Simulation summary

compound & space group & case & theory & remark & result \\
\hline
Co (cobalt metal) & P6₃/mmc & (0001) cleavage through a layer of substitutional As on Co sites, 4.78 As per nm² or 1 per 4 primitive cells of the plane, neutral cell, cut between atomic planes 1.98 Å apart & r²SCAN on rescaled PBEsol geometries & the same calculation in PBEsol missed its lab check & change in the relaxed work of separation per As atom (its segregation energy from the crystal to the new surface, negative if it embrittles) -1.57 eV; relative change in the relaxed work of separation (from the pure crystal's) -27.1 % \\
neutral He atom interacting with a neutral Tc atom in vacuum & - & lowest electronic state found, spin-unrestricted & scalar-relativistic PBE0 & unlike r2SCAN's & net number of unpaired spins (0.07 Å apart) 3 \\
Mo2N & I41/amd & r2SCAN structure & LAK + Boltzmann transport with a constant mean free path & the same calculation in r2SCAN missed its lab check; the lattice has imaginary phonons at 295 K in one or more functionals & ordinary weak-field Hall coefficient at 295 K (negative if electron-like) (field along a) -1.34 ×10⁻¹⁰ m³/C; ordinary weak-field Hall coefficient at 295 K (negative if electron-like) (field along c) -1.53 ×10⁻¹⁰ m³/C; ordinary weak-field Hall coefficient at 295 K (negative if electron-like) (averaged over directions) -1.40 ×10⁻¹⁰ m³/C \\
gas-phase reaction MoCl5 + Si(OH)(OSiH3)3 → Mo(OSi(OSiH3)3)Cl4 + HCl & - & second reactant: a molecular model of a lone silanol; surface modeled: silica & r²SCAN-D4//ωB97X-D3(BJ) & not checked against measurements & activation enthalpy at 298 K (from separated reactants, doublet path) -10.7 kJ/mol \\
CoCp(CO)2 adsorbed on bare Ge(100), with buckled dimers (p(2×2)) & - & coverage 0.78 per nm², intact & HSE06-D3//r²SCAN+rVV10 & the same calculation in r2SCAN+rVV10 missed its lab check & adsorption energy (negative if bound) -1.31 eV \\
Si(111), with one H on each top Si atom & - & etch step (*Si)GeH3 + HF(g) → *SiH + GeH3F(g) (HF breaking the last Ge-Si back bond), 1.15 nm² cell & ωB97M-V//r²SCAN+rVV10 & not checked against measurements & adsorption energy before reaction (negative if bound) -0.13 eV; reaction energy (from the separated reactants to the separated products) -0.02 eV; reaction energy (from the separated reactants to the adsorbed products, before desorption) -0.16 eV; desorption energy of the gaseous product 0.14 eV \\
gas-phase oxidative addition RhCp(CO) + CH3OH → RhH(CH3O)Cp(CO) & - & - & transition-state theory with Eckart tunneling on CCSD(T)//ωB97X-D3(BJ) & the same calculation in ωB97M-V missed its lab check on rates; may be far slower at low pressure; its basis overbinds saddles with such heavy atoms, so the barrier is probably too low & log10 of the rate constant in cm³ molecule⁻¹ s⁻¹ (100 °C, high-pressure limit) -14.8; log10 of the rate constant in cm³ molecule⁻¹ s⁻¹ (200 °C, high-pressure limit) -14.8; log10 of the rate constant in cm³ molecule⁻¹ s⁻¹ (300 °C, high-pressure limit) -14.8; log10 of the rate constant in cm³ molecule⁻¹ s⁻¹ (400 °C, high-pressure limit) -14.8 \\
the gas-phase ion-pair formation e⁻ + TiCl(NMe2)2 → TiCl(NMe2)⁺ + NMe2⁻ + e⁻ & - & - & B2GP-PLYP-D3(BJ)//ωB97X-D3(BJ) & not checked against measurements & thermochemical threshold energy at 0 K 9.77 eV \\